{"formula": "triclinic Cd₂SnGeP₃As", "sg": "P1", "xc": "HSE06", "remark": "doubtful: it includes the strain energy of another functional's geometry", "mixing energy relative to Cd₂Ge₂P₃As and Cd₂Sn₂P₃As in the C2 structure [meV atom⁻¹]": 3.514}